DFT results

- hexagonal Mg7Zn3O10 (P-6m2, hexagonal): HSE HSE06 conduction-band complexity factor 1, minimum eigenvalue of the electron effective mass tensor at the HSE06 level 0.34 m0, HSE06 electron effective mass along the heaviest direction 0.39 m0, minimum vertical separation between the two lowest conduction bands near the CBM (HSE06) 0.32 eV, assured n-type complexity factor calculated with the HSE06 hybrid functional 1, assured electron density-of-states effective mass (HSE06) 0.35 m0
- monoclinic Ho2OCl3 (C2/m, monoclinic): HSE (remark: without spin-orbit coupling) HSE06 conduction-band complexity factor 1.5, minimum eigenvalue of the electron effective mass tensor at the HSE06 level 1.34 m0, HSE06 electron effective mass along the heaviest direction 30.86 m0, minimum vertical separation between the two lowest conduction bands near the CBM (HSE06) 0.57 eV, assured n-type complexity factor calculated with the HSE06 hybrid functional 1.4, assured electron density-of-states effective mass (HSE06) 2.31 m0
- monoclinic ZnScAlO4 (P2/m, monoclinic): HSE HSE06 conduction-band complexity factor 1, minimum eigenvalue of the electron effective mass tensor at the HSE06 level 0.39 m0, HSE06 electron effective mass along the heaviest direction 0.52 m0, minimum vertical separation between the two lowest conduction bands near the CBM (HSE06) 0.72 eV, assured n-type complexity factor calculated with the HSE06 hybrid functional 1, assured electron density-of-states effective mass (HSE06) 0.43 m0
- ZnAl2O4 spinel (Fd-3m): HSE HSE06 conduction-band complexity factor 1, minimum eigenvalue of the electron effective mass tensor at the HSE06 level 0.38 m0, HSE06 electron effective mass along the heaviest direction 0.38 m0, assured n-type complexity factor calculated with the HSE06 hybrid functional 1, assured electron density-of-states effective mass (HSE06) 0.37 m0, min[E_CB2(k) − E_CB1(k)] for k near the CBM (HSE06, up to 5 eV) 3.40 eV
- orthorhombic Mg2ZnO3 (Immm, orthorhombic): HSE HSE06 conduction-band complexity factor 1, minimum eigenvalue of the electron effective mass tensor at the HSE06 level 0.33 m0, HSE06 electron effective mass along the heaviest direction 0.33 m0, assured n-type complexity factor calculated with the HSE06 hybrid functional 1, assured electron density-of-states effective mass (HSE06) 0.32 m0
- orthorhombic BeSiN2 (Pbam, orthorhombic): HSE HSE06 conduction-band complexity factor 2, minimum eigenvalue of the electron effective mass tensor at the HSE06 level 0.38 m0, HSE06 electron effective mass along the heaviest direction 0.61 m0, minimum vertical separation between the two lowest conduction bands near the CBM (HSE06) 1.34 eV, assured n-type complexity factor calculated with the HSE06 hybrid functional 2, assured electron density-of-states effective mass (HSE06) 0.79 m0
- BaSr2(AsO4)2 (R-3m): HSE HSE06 conduction-band complexity factor 1, minimum eigenvalue of the electron effective mass tensor at the HSE06 level 0.40 m0, HSE06 electron effective mass along the heaviest direction 0.42 m0, minimum vertical separation between the two lowest conduction bands near the CBM (HSE06) 1.27 eV, assured n-type complexity factor calculated with the HSE06 hybrid functional 1, assured electron density-of-states effective mass (HSE06) 0.40 m0
- trigonal CdAs2O6 (P-31m, trigonal): HSE HSE06 conduction-band complexity factor 1, minimum eigenvalue of the electron effective mass tensor at the HSE06 level 0.28 m0, HSE06 electron effective mass along the heaviest direction 0.34 m0, assured n-type complexity factor calculated with the HSE06 hybrid functional 1, assured electron density-of-states effective mass (HSE06) 0.30 m0, min[E_CB2(k) − E_CB1(k)] for k near the CBM (HSE06, up to 5 eV) 3.11 eV
- MgScGaO4 (P2/m): HSE HSE06 conduction-band complexity factor 1, minimum eigenvalue of the electron effective mass tensor at the HSE06 level 0.35 m0, HSE06 electron effective mass along the heaviest direction 0.50 m0, minimum vertical separation between the two lowest conduction bands near the CBM (HSE06) 1.33 eV, assured n-type complexity factor calculated with the HSE06 hybrid functional 1, assured electron density-of-states effective mass (HSE06) 0.41 m0
- orthorhombic Al2Ge2O7 (Fdd2, orthorhombic): HSE HSE06 conduction-band complexity factor 1, minimum eigenvalue of the electron effective mass tensor at the HSE06 level 0.37 m0, HSE06 electron effective mass along the heaviest direction 0.42 m0, minimum vertical separation between the two lowest conduction bands near the CBM (HSE06) 1.88 eV, assured n-type complexity factor calculated with the HSE06 hybrid functional 1, assured electron density-of-states effective mass (HSE06) 0.39 m0
- spinel CdAl2O4: HSE HSE06 conduction-band complexity factor 1, minimum eigenvalue of the electron effective mass tensor at the HSE06 level 0.35 m0, HSE06 electron effective mass along the heaviest direction 0.35 m0, assured n-type complexity factor calculated with the HSE06 hybrid functional 1, assured electron density-of-states effective mass (HSE06) 0.34 m0, min[E_CB2(k) − E_CB1(k)] for k near the CBM (HSE06, up to 5 eV) 4.09 eV
- PbSb2O6-type SrSb2O6 (P-31m): HSE HSE06 conduction-band complexity factor 1, minimum eigenvalue of the electron effective mass tensor at the HSE06 level 0.37 m0, HSE06 electron effective mass along the heaviest direction 0.56 m0, assured n-type complexity factor calculated with the HSE06 hybrid functional 1, assured electron density-of-states effective mass (HSE06) 0.42 m0, min[E_CB2(k) − E_CB1(k)] for k near the CBM (HSE06, up to 5 eV) 3.06 eV
- hexagonal Sr3(BO3)As (P63/mmc, hexagonal): HSE HSE06 conduction-band complexity factor 1, minimum eigenvalue of the electron effective mass tensor at the HSE06 level 0.25 m0, HSE06 electron effective mass along the heaviest direction 0.38 m0, minimum vertical separation between the two lowest conduction bands near the CBM (HSE06) 0.58 eV, assured n-type complexity factor calculated with the HSE06 hybrid functional 1, assured electron density-of-states effective mass (HSE06) 0.28 m0
- β-Ga2O3: HSE HSE06 conduction-band complexity factor 1, minimum eigenvalue of the electron effective mass tensor at the HSE06 level 0.27 m0, HSE06 electron effective mass along the heaviest direction 0.28 m0, assured n-type complexity factor calculated with the HSE06 hybrid functional 1, assured electron density-of-states effective mass (HSE06) 0.27 m0, min[E_CB2(k) − E_CB1(k)] for k near the CBM (HSE06, up to 5 eV) 3.39 eV
- monoclinic Ga5IrSi3O15 (P21/m, monoclinic): HSE HSE06 conduction-band complexity factor 1, minimum eigenvalue of the electron effective mass tensor at the HSE06 level 0.35 m0, HSE06 electron effective mass along the heaviest direction 0.46 m0, minimum vertical separation between the two lowest conduction bands near the CBM (HSE06) 0.86 eV, assured n-type complexity factor calculated with the HSE06 hybrid functional 1, assured electron density-of-states effective mass (HSE06) 0.40 m0
- orthorhombic BaNb2O6 (Pmma, orthorhombic): HSE HSE06 conduction-band complexity factor 4.8, minimum eigenvalue of the electron effective mass tensor at the HSE06 level 0.30 m0, HSE06 electron effective mass along the heaviest direction 16.15 m0, minimum vertical separation between the two lowest conduction bands near the CBM (HSE06) 0.00 eV, assured n-type complexity factor calculated with the HSE06 hybrid functional 4.8, assured electron density-of-states effective mass (HSE06) 1.85 m0
- orthorhombic Mg3ZnO4 (Pmn21, orthorhombic): HSE HSE06 conduction-band complexity factor 1, minimum eigenvalue of the electron effective mass tensor at the HSE06 level 0.35 m0, HSE06 electron effective mass along the heaviest direction 0.36 m0, assured n-type complexity factor calculated with the HSE06 hybrid functional 1, assured electron density-of-states effective mass (HSE06) 0.35 m0, min[E_CB2(k) − E_CB1(k)] for k near the CBM (HSE06, up to 5 eV) 3.86 eV
- tetragonal GaAsO4 (I-4, tetragonal): HSE HSE06 conduction-band complexity factor 1, minimum eigenvalue of the electron effective mass tensor at the HSE06 level 0.47 m0, HSE06 electron effective mass along the heaviest direction 0.52 m0, assured n-type complexity factor calculated with the HSE06 hybrid functional 1, assured electron density-of-states effective mass (HSE06) 0.50 m0, min[E_CB2(k) − E_CB1(k)] for k near the CBM (HSE06, up to 5 eV) 4.35 eV
- monoclinic Ga2Ge2O7 (P2/m, monoclinic): HSE HSE06 conduction-band complexity factor 1, minimum eigenvalue of the electron effective mass tensor at the HSE06 level 0.25 m0, HSE06 electron effective mass along the heaviest direction 0.31 m0, minimum vertical separation between the two lowest conduction bands near the CBM (HSE06) 1.06 eV, assured n-type complexity factor calculated with the HSE06 hybrid functional 1, assured electron density-of-states effective mass (HSE06) 0.28 m0
- monoclinic InAlO3 (C2/m, monoclinic): HSE HSE06 conduction-band complexity factor 1, minimum eigenvalue of the electron effective mass tensor at the HSE06 level 0.31 m0, HSE06 electron effective mass along the heaviest direction 0.35 m0, assured n-type complexity factor calculated with the HSE06 hybrid functional 1, assured electron density-of-states effective mass (HSE06) 0.32 m0, min[E_CB2(k) − E_CB1(k)] for k near the CBM (HSE06, up to 5 eV) 3.34 eV
- monoclinic Ga4Al2O9 (C2/m, monoclinic): HSE HSE06 conduction-band complexity factor 1, minimum eigenvalue of the electron effective mass tensor at the HSE06 level 0.31 m0, HSE06 electron effective mass along the heaviest direction 0.34 m0, minimum vertical separation between the two lowest conduction bands near the CBM (HSE06) 2.69 eV, assured n-type complexity factor calculated with the HSE06 hybrid functional 1, assured electron density-of-states effective mass (HSE06) 0.32 m0
- Sn6SiO8 (P63mc): HSE HSE06 conduction-band complexity factor 3, minimum eigenvalue of the electron effective mass tensor at the HSE06 level 0.45 m0, HSE06 electron effective mass along the heaviest direction 0.55 m0, minimum vertical separation between the two lowest conduction bands near the CBM (HSE06) 0.55 eV, assured n-type complexity factor calculated with the HSE06 hybrid functional 1.6, assured electron density-of-states effective mass (HSE06) 0.63 m0
- monoclinic PbAs2O6 (P21/m, monoclinic): HSE HSE06 conduction-band complexity factor 1.3, minimum eigenvalue of the electron effective mass tensor at the HSE06 level 0.50 m0, HSE06 electron effective mass along the heaviest direction 2.00 m0, minimum vertical separation between the two lowest conduction bands near the CBM (HSE06) 0.00 eV, assured n-type complexity factor calculated with the HSE06 hybrid functional 1.3, assured electron density-of-states effective mass (HSE06) 0.78 m0
- orthorhombic BeSi4O9 (Aem2, orthorhombic): HSE HSE06 conduction-band complexity factor 1, minimum eigenvalue of the electron effective mass tensor at the HSE06 level 0.51 m0, HSE06 electron effective mass along the heaviest direction 0.53 m0, minimum vertical separation between the two lowest conduction bands near the CBM (HSE06) 1.06 eV, assured n-type complexity factor calculated with the HSE06 hybrid functional 1, assured electron density-of-states effective mass (HSE06) 0.52 m0